Simulation summary

[r²SCAN] trigonal PtAuIn2 [#164]: mean Bader basin volume (Pt) = 23.3 Å³, mean Bader basin volume (Au) = 24.4 Å³, mean Bader basin volume (In) = 18.9 Å³
[r²SCAN] orthorhombic Nb3B4 [#71]: elastic constant (C11) = 570 GPa, elastic constant (C12) = 166 GPa, elastic constant (C13) = 131 GPa, elastic constant (C22) = 492 GPa, elastic constant (C23) = 168 GPa, elastic constant (C33) = 564 GPa
[r²SCAN] monoclinic Li2Sr2Al(PO4)3 [#14]: electron density of states mass = 0.55 m_e, effective density of conduction states at 300 K = 1e+19 per cm³, distance to the next conduction band = 0.08 eV, hole mass = 15 m_e, hole density of states mass = 8.5 m_e, effective density of valence states at 300 K = 6.3e+20 per cm³
[r²SCAN+rVV10 shifted to the HSE06 gap] orthorhombic Cm4O3Br4 [#25]: refractive index at 589 nm (along a) = 2.83, refractive index at 589 nm (along b) = 3.11, refractive index at 589 nm (along c) = 2.59
[r²SCAN] hexagonal YMgZn2 [#194]: nearest neighbours (Zn–Zn) = 2.57 Å, nearest neighbours (Mg–Zn) = 2.83 Å, nearest neighbours (Y–Zn) = 2.93 Å
[r²SCAN] orthorhombic LaRhIr2B2 [#65]: colour CIELAB (L*) = 77, colour CIELAB (a*) = 3, colour CIELAB (b*) = 7, colour CIELAB (C*) = 7
[r²SCAN+rVV10] monoclinic SrCoSb2 [#11]: calculated band gap with spin-orbit coupling = 0.00 eV
[r²SCAN+rVV10] orthorhombic K2CuNbS4 [#70]: elastic constant (C11) = 93.5 GPa, elastic constant (C12) = 14.4 GPa, elastic constant (C13) = 13.8 GPa, elastic constant (C22) = 34.9 GPa, elastic constant (C23) = 10.9 GPa, elastic constant (C33) = 37.9 GPa
[r²SCAN] orthorhombic NaAg3F6 [#38]: distance to the next valence band of its spin = 0.04 eV
[r²SCAN+U shifted to the HSE06 gap] monoclinic YFeGe2O7 [#12]: refractive index at 589 nm (at 56° from c) = 1.89, refractive index at 589 nm (along b) = 1.91, refractive index at 589 nm (at 28° from a) = 1.95
[r²SCAN] hexagonal BaRh3B2 [#191]: interband ε2 (0.5 eV) = 27, interband ε2 (0.75 eV) = 19, interband ε2 (1 eV) = 19, interband ε2 (1.25 eV) = 23, interband ε2 (1.5 eV) = 21, interband ε2 (2 eV) = 17
[HSE06] Li2AgPdF6 [P1]: calculated least direct gap = 2.38 eV
[r²SCAN+rVV10] C7H4O2SZn [C2/c]: electron effective mass = 2.40 m_e
[r²SCAN+rVV10] triclinic C7H8N6O2S [#2]: energy above hull = 335 meV/atom, cohesive energy = 4.65 eV/atom, density = 1.69 g/cm³
[r²SCAN] hexagonal Ba5Al5Ge [#187]: elastic constant (C11) = 56.7 GPa, elastic constant (C12) = 15.0 GPa, elastic constant (C13) = 21.9 GPa, elastic constant (C33) = 61.2 GPa, elastic constant (C44) = 17.6 GPa
[r²SCAN] Fe7Ga3 [C2/m]: magnetisation = 1.67 T, spin polarisation at Fermi level = -20 %
[r²SCAN] tetragonal ordered Ni3Sn0.2Ge0.8 [#123]: states at Fermi level with spin-orbit coupling = 0.47 per eV per atom
[r²SCAN shifted to the HSE06 gap + spin-orbit coupling] triclinic Tl2BiAuBr6 [#1]: refractive index at 589 nm (at 55° from b) = 2.41, refractive index at 589 nm (at 26° from c) = 2.48, refractive index at 589 nm (nearly perpendicular to the bc plane) = 2.57
[r²SCAN+U] monoclinic LuVF7 [#11]: energy above hull = 0.0 meV/atom, density = 4.81 g/cm³
[r²SCAN+rVV10] orthorhombic ZnTe (zinc telluride) [#63]: bulk modulus = 39 GPa [experiment: ZnTe (F-43m): bulk modulus 50.9 GPa]
[r²SCAN+rVV10] orthorhombic Ag2InSnSe4 [#31]: states at the Fermi level per eV per atom of its element (Ag 4d) = 0.029, states at the Fermi level per eV per atom of its element (In 5s) = 0.048, states at the Fermi level per eV per atom of its element (In 5p) = 0.12, states at the Fermi level per eV per atom of its element (Sn 5s) = 0.34, states at the Fermi level per eV per atom of its element (Sn 5p) = 0.12, states at the Fermi level per eV per atom of its element (Se 4p) = 0.20
[r²SCAN] alpha-bismuth tetratitanate: electron density of states mass = 2.3 m_e, effective density of conduction states at 300 K = 9e+19 per cm³, distance to the next conduction band = 0.00 eV, hole mass = 2.0 m_e, hole density of states mass = 4.6 m_e, effective density of valence states at 300 K = 2.5e+20 per cm³
[r²SCAN] SrNiZn2 [R3m]: elastic constant (C11) = 128 GPa, elastic constant (C12) = 58.9 GPa, elastic constant (C13) = 20.1 GPa, elastic constant (C33) = 89.1 GPa, elastic constant (C44) = 10.9 GPa, elastic constant (C14) = 1.0 GPa
[r²SCAN] rhombohedral RuPt2Sn4 [#166]: mean Bader charge (Ru) = -0.50 e, mean Bader charge (Pt) = -1.15 e, mean Bader charge (Sn) = 0.70 e